Computed values

Calculations on silicon replacing aluminum complexed with a vacant aluminum site in sapphire (Al₂O₃) (in its lowest form at each charge) with DD-r²SCAN (remark: the supercell may bias an open shell's anisotropy; not checked against measurements) yield a minimum eigenvalue of the elastic dipole tensor P(q = -1), electron chemical potential at the VBM (positive for a defect that expands the host) of -2.8 eV, a median eigenvalue of Pij for q = -1 and EF = Ev (positive = lattice expansion) of -0.5 eV and a P1 in the -1 charge state for EF = Ev (elastic dipole principal values ordered P1 ≥ P2 ≥ P3, positive for dilatation of the crystal) of 2.5 eV.
With DD-r²SCAN, we obtain for an interstitial silver atom in low quartz (SiO₂) (in its lowest form at each charge) (remark: not checked against measurements) a minimum eigenvalue of the elastic dipole tensor P(q = +1), electron chemical potential at the VBM (positive for a defect that expands the host) of 2.2 eV, a median eigenvalue of Pij for q = +1 and EF = Ev (positive = lattice expansion) of 2.6 eV and a P1 in the +1 charge state for EF = Ev (elastic dipole principal values ordered P1 ≥ P2 ≥ P3, positive for dilatation of the crystal) of 8.7 eV.
Calculations on arsenic replacing silicon in α-MoSi₂ with r2SCAN meta-GGA (remark: not checked against measurements) yield a lowest eigenvalue of the elastic dipole tensor (positive for lattice expansion) of 1.5 eV, a middle principal value of the elastic dipole tensor Pij (positive = expands the crystal) of 5.0 eV and a largest eigenvalue of the defect force-dipole tensor (positive when the defect expands the lattice) of 5.0 eV.
Calculations on mercury replacing silicon in 4H-SiC (space group P6₃mc, #186) (in its lowest form at each charge) with r2SCAN meta-GGA (remark: not checked against measurements) yield a minimum eigenvalue of the elastic dipole tensor P(q = -2), electron chemical potential at the VBM (positive for a defect that expands the host) of 14.4 eV, a median eigenvalue of Pij for q = -2 and EF = Ev (positive = lattice expansion) of 14.4 eV and a P1 in the -2 charge state for EF = Ev (elastic dipole principal values ordered P1 ≥ P2 ≥ P3, positive for dilatation of the crystal) of 23.4 eV.
Calculations on yttrium replacing lanthanum complexed with a vacant lanthanum site in A-type La₂O₃ (in the lowest form on its migration path) with DFT (PBEsol) (remark: a rival form or path lies close; not checked against measurements) yield a minimum eigenvalue of the elastic dipole tensor P(q = -3), electron chemical potential at the VBM (positive for a defect that expands the host) of 2.0 eV, a median eigenvalue of Pij for q = -3 and EF = Ev (positive = lattice expansion) of 2.9 eV and a P1 in the -3 charge state for EF = Ev (elastic dipole principal values ordered P1 ≥ P2 ≥ P3, positive for dilatation of the crystal) of 4.1 eV.
With r2SCAN meta-GGA, we obtain for a substitutional carbon dopant complexed with a substitutional tin dopant in Si-I (in its lowest form at each charge) a lowest eigenvalue of the elastic dipole tensor in charge state 0 (positive for lattice expansion) of -8.1 eV, a middle principal value of the elastic dipole tensor Pij at q = 0 (positive = expands the crystal) of -8.1 eV and an elastic dipole tensor, max. principal value (q = 0, > 0 for expansion) of -6.0 eV.
With r2SCAN meta-GGA, we obtain for silver replacing gallium in β-Ga₂O₃ (space group C2/m, #12) (in its lowest form at each charge) (remark: the supercell may bias an open shell's anisotropy; not checked against measurements) a lowest eigenvalue of the elastic dipole tensor in charge state 0 (positive for lattice expansion) of 6.8 eV, a middle principal value of the elastic dipole tensor Pij at q = 0 (positive = expands the crystal) of 8.5 eV and an elastic dipole tensor, max. principal value (q = 0, > 0 for expansion) of 9.7 eV.
With HSE06 hybrid DFT, we obtain for gold replacing hafnium in ordered Hf₀.₅Zr₀.₅O₂ (space group Pc, #7) (an ordered alloy, in its lowest form at each charge) (remark: not checked against measurements) a minimum eigenvalue of the elastic dipole tensor P(q = -1), electron chemical potential at the VBM (positive for a defect that expands the host) of -8.0 eV, a median eigenvalue of Pij for q = -1 and EF = Ev (positive = lattice expansion) of 1.1 eV and a P1 in the -1 charge state for EF = Ev (elastic dipole principal values ordered P1 ≥ P2 ≥ P3, positive for dilatation of the crystal) of 10.8 eV.
Calculations on carbon replacing oxygen in baddeleyite-type HfO₂ (in its lowest form at each charge) with DD-r²SCAN (remark: the supercell may bias an open shell's anisotropy; not checked against measurements) yield a minimum eigenvalue of the elastic dipole tensor P(q = +1), electron chemical potential at the VBM (positive for a defect that expands the host) of -0.4 eV, a median eigenvalue of Pij for q = +1 and EF = Ev (positive = lattice expansion) of 2.8 eV and a P1 in the +1 charge state for EF = Ev (elastic dipole principal values ordered P1 ≥ P2 ≥ P3, positive for dilatation of the crystal) of 10.3 eV.
With DD-r²SCAN, we obtain for palladium replacing zirconium in baddeleyite (ZrO₂) (in its lowest form at each charge) (remark: not checked against measurements) a lowest eigenvalue of the elastic dipole tensor in charge state 0 (positive for lattice expansion) of -12.1 eV, a middle principal value of the elastic dipole tensor Pij at q = 0 (positive = expands the crystal) of -2.1 eV and an elastic dipole tensor, max. principal value (q = 0, > 0 for expansion) of 3.3 eV.
Calculations on a vacant beryllium site complexed with an interstitial hydrogen atom in wurtzite BeO (in its lowest form at each charge) with HSE06 hybrid DFT (remark: not checked against measurements) yield a minimum eigenvalue of the elastic dipole tensor P(q = -1), electron chemical potential at the VBM (positive for a defect that expands the host) of 0.6 eV, a median eigenvalue of Pij for q = -1 and EF = Ev (positive = lattice expansion) of 4.9 eV and a P1 in the -1 charge state for EF = Ev (elastic dipole principal values ordered P1 ≥ P2 ≥ P3, positive for dilatation of the crystal) of 7.2 eV.
Calculations on an interstitial hydrogen atom in ZrSiO₄ (space group I4₁/amd, #141) (in its lowest form at each charge) with HSE06 hybrid DFT (remark: not checked against measurements) yield a minimum eigenvalue of the elastic dipole tensor P(q = +1), electron chemical potential at the VBM (positive for a defect that expands the host) of -0.6 eV, a median eigenvalue of Pij for q = +1 and EF = Ev (positive = lattice expansion) of 2.6 eV and a P1 in the +1 charge state for EF = Ev (elastic dipole principal values ordered P1 ≥ P2 ≥ P3, positive for dilatation of the crystal) of 5.8 eV.
Calculations on boron replacing silicon complexed with an interstitial oxygen atom in zinc-blende Si₀.₅Ge₀.₅ (an ordered alloy, in its lowest form at each charge) with r2SCAN meta-GGA (remark: not checked against measurements) yield a minimum eigenvalue of the elastic dipole tensor P(q = -1), electron chemical potential at the VBM (positive for a defect that expands the host) of -7.1 eV, a median eigenvalue of Pij for q = -1 and EF = Ev (positive = lattice expansion) of -7.1 eV and a P1 in the -1 charge state for EF = Ev (elastic dipole principal values ordered P1 ≥ P2 ≥ P3, positive for dilatation of the crystal) of 7.1 eV.
Calculations on As on Ga's site next to a vacancy of Ga in zinc-blende GaAs (space group F-43m) (in its lowest form at each charge) with DD-r²SCAN yield a minimum eigenvalue of the elastic dipole tensor P(q = -2), electron chemical potential at the VBM (positive for a defect that expands the host) of -5.2 eV, a median eigenvalue of Pij for q = -2 and EF = Ev (positive = lattice expansion) of -3.8 eV and a P1 in the -2 charge state for EF = Ev (elastic dipole principal values ordered P1 ≥ P2 ≥ P3, positive for dilatation of the crystal) of -3.0 eV.
With HSEsol, we obtain for gallium replacing tin complexed with a vacant oxygen site in rutile SnO₂ (in its lowest form at each charge) (remark: the supercell may bias an open shell's anisotropy; not checked against measurements) a minimum eigenvalue of the elastic dipole tensor P(q = +2), electron chemical potential at the VBM (positive for a defect that expands the host) of -18.5 eV, a median eigenvalue of Pij for q = +2 and EF = Ev (positive = lattice expansion) of -1.2 eV and a P1 in the +2 charge state for EF = Ev (elastic dipole principal values ordered P1 ≥ P2 ≥ P3, positive for dilatation of the crystal) of 11.8 eV.
With HSE06 hybrid DFT, we obtain for fluorine replacing oxygen complexed with a vacant silicon site in sinoite (Si₂N₂O) (in its lowest form at each charge) (remark: the supercell may bias an open shell's anisotropy; not checked against measurements) a minimum eigenvalue of the elastic dipole tensor P(q = -1), electron chemical potential at the VBM (positive for a defect that expands the host) of 1.8 eV, a median eigenvalue of Pij for q = -1 and EF = Ev (positive = lattice expansion) of 4.2 eV and a P1 in the -1 charge state for EF = Ev (elastic dipole principal values ordered P1 ≥ P2 ≥ P3, positive for dilatation of the crystal) of 8.6 eV.
With HSE06 hybrid DFT, we obtain for C on O's site next to interstitial H in bixbyite In2O3 (space group Ia-3) (in its lowest form at each charge) (remark: not checked against measurements) a minimum eigenvalue of the elastic dipole tensor P(q = +1), electron chemical potential at the VBM (positive for a defect that expands the host) of 3.0 eV, a median eigenvalue of Pij for q = +1 and EF = Ev (positive = lattice expansion) of 6.0 eV and a P1 in the +1 charge state for EF = Ev (elastic dipole principal values ordered P1 ≥ P2 ≥ P3, positive for dilatation of the crystal) of 20.3 eV.
With HSE06 hybrid DFT, we obtain for O on N's site in wurtzite GaN (space group P63mc) (in its lowest form at each charge) (remark: not checked against measurements) a minimum eigenvalue of the elastic dipole tensor P(q = +1), electron chemical potential at the VBM (positive for a defect that expands the host) of -1.0 eV, a median eigenvalue of Pij for q = +1 and EF = Ev (positive = lattice expansion) of 1.9 eV and a P1 in the +1 charge state for EF = Ev (elastic dipole principal values ordered P1 ≥ P2 ≥ P3, positive for dilatation of the crystal) of 1.9 eV.
With r2SCAN meta-GGA, we obtain for carbon replacing nitrogen complexed with a vacant nitrogen site in wurtzite AlN (in its lowest form at each charge) (remark: not checked against measurements) a minimum eigenvalue of the elastic dipole tensor P(q = +2), electron chemical potential at the VBM (positive for a defect that expands the host) of 10.8 eV, a median eigenvalue of Pij for q = +2 and EF = Ev (positive = lattice expansion) of 11.2 eV and a P1 in the +2 charge state for EF = Ev (elastic dipole principal values ordered P1 ≥ P2 ≥ P3, positive for dilatation of the crystal) of 22.9 eV.
Calculations on an interstitial hydrogen atom complexed with an interstitial hydrogen atom in calcium fluoride (CaF₂) (space group Fm3̄m, #225) (in its lowest form at each charge) with r2SCAN meta-GGA (remark: not checked against measurements) yield a lowest eigenvalue of the elastic dipole tensor in charge state 0 (positive for lattice expansion) of 2.2 eV, a middle principal value of the elastic dipole tensor Pij at q = 0 (positive = expands the crystal) of 3.1 eV and an elastic dipole tensor, max. principal value (q = 0, > 0 for expansion) of 3.1 eV.
With r2SCAN meta-GGA, we obtain for carbon replacing nitrogen complexed with an interstitial hydrogen atom in β-Si₃N₄ (space group P6₃/m, #176) (in its lowest form at each charge) (remark: not checked against measurements) a lowest eigenvalue of the elastic dipole tensor in charge state 0 (positive for lattice expansion) of 2.5 eV, a middle principal value of the elastic dipole tensor Pij at q = 0 (positive = expands the crystal) of 7.6 eV and an elastic dipole tensor, max. principal value (q = 0, > 0 for expansion) of 10.2 eV.
Calculations on nitrogen replacing arsenic complexed with a vacant arsenic site in CuAu-I ordered In₀.₅Ga₀.₅As (an ordered alloy, in the lowest form on its migration path) with r2SCAN meta-GGA (remark: a rival form or path lies close; not checked against measurements) yield a minimum eigenvalue of the elastic dipole tensor P(q = +1), electron chemical potential at the VBM (positive for a defect that expands the host) of -22.0 eV, a median eigenvalue of Pij for q = +1 and EF = Ev (positive = lattice expansion) of -18.1 eV and a P1 in the +1 charge state for EF = Ev (elastic dipole principal values ordered P1 ≥ P2 ≥ P3, positive for dilatation of the crystal) of -6.0 eV.
Calculations on interstitial Si in C (space group Fd-3m) (in the lowest form on its migration path) with HSE06 hybrid DFT (remark: the same calculation in r2SCAN missed its lab check) yield a lowest eigenvalue of the elastic dipole tensor in charge state 0 (positive for lattice expansion) of 37.4 eV, a middle principal value of the elastic dipole tensor Pij at q = 0 (positive = expands the crystal) of 42.8 eV and an elastic dipole tensor, max. principal value (q = 0, > 0 for expansion) of 87.6 eV.
Calculations on Cd on Ti's site in C54 TiSi2 (space group Fddd) with DFT (PBEsol) (remark: not checked against measurements) yield a lowest eigenvalue of the elastic dipole tensor (positive for lattice expansion) of 4.2 eV, a middle principal value of the elastic dipole tensor Pij (positive = expands the crystal) of 7.9 eV and a largest eigenvalue of the defect force-dipole tensor (positive when the defect expands the lattice) of 10.8 eV.
With HSE06 hybrid DFT, we obtain for oxygen replacing phosphorus complexed with a vacant indium site in zinc-blende InP (space group F4̄3m, #216) (in its lowest form at each charge) a minimum eigenvalue of the elastic dipole tensor P(q = -1), electron chemical potential at the VBM (positive for a defect that expands the host) of -16.5 eV, a median eigenvalue of Pij for q = -1 and EF = Ev (positive = lattice expansion) of -13.4 eV and a P1 in the -1 charge state for EF = Ev (elastic dipole principal values ordered P1 ≥ P2 ≥ P3, positive for dilatation of the crystal) of -5.6 eV.
Calculations on the zirconium–vacancy pair in face-centered cubic Al (in the lowest form on its migration path) with DFT (PBEsol) (remark: this method missed its lab check) yield a lowest eigenvalue of the elastic dipole tensor (positive for lattice expansion) of 0.2 eV, a middle principal value of the elastic dipole tensor Pij (positive = expands the crystal) of 1.1 eV and a largest eigenvalue of the defect force-dipole tensor (positive when the defect expands the lattice) of 1.1 eV.
Calculations on a substitutional arsenic dopant complexed with an interstitial fluorine atom in diamond-cubic Ge (space group Fd3̄m, #227) (in its lowest form at each charge) with HSE06 hybrid DFT yield a lowest eigenvalue of the elastic dipole tensor in charge state 0 (positive for lattice expansion) of 3.7 eV, a middle principal value of the elastic dipole tensor Pij at q = 0 (positive = expands the crystal) of 3.7 eV and an elastic dipole tensor, max. principal value (q = 0, > 0 for expansion) of 4.6 eV.
With r2SCAN meta-GGA, we obtain for fluorine replacing oxygen complexed with a vacant oxygen site in argutite (GeO₂) (in its lowest form at each charge) (remark: the supercell may bias an open shell's anisotropy; not checked against measurements) a lowest eigenvalue of the elastic dipole tensor in charge state 0 (positive for lattice expansion) of 7.0 eV, a middle principal value of the elastic dipole tensor Pij at q = 0 (positive = expands the crystal) of 14.7 eV and an elastic dipole tensor, max. principal value (q = 0, > 0 for expansion) of 16.1 eV.
With r2SCAN meta-GGA, we obtain for gold replacing cobalt complexed with a vacant cobalt site in CaF2-type CoSi₂ (in the lowest form on its migration path) (remark: not checked against measurements) a lowest eigenvalue of the elastic dipole tensor (positive for lattice expansion) of 7.6 eV, a middle principal value of the elastic dipole tensor Pij (positive = expands the crystal) of 9.6 eV and a largest eigenvalue of the defect force-dipole tensor (positive when the defect expands the lattice) of 9.8 eV.
Calculations on interstitial N in InGaZnO4 (space group P2/m) (with its cations ordered, in the lowest form on its migration path) with r2SCAN meta-GGA (remark: a rival form or path lies close; not checked against measurements) yield a minimum eigenvalue of the elastic dipole tensor P(q = +3), electron chemical potential at the VBM (positive for a defect that expands the host) of 11.8 eV, a median eigenvalue of Pij for q = +3 and EF = Ev (positive = lattice expansion) of 25.2 eV and a P1 in the +3 charge state for EF = Ev (elastic dipole principal values ordered P1 ≥ P2 ≥ P3, positive for dilatation of the crystal) of 37.1 eV.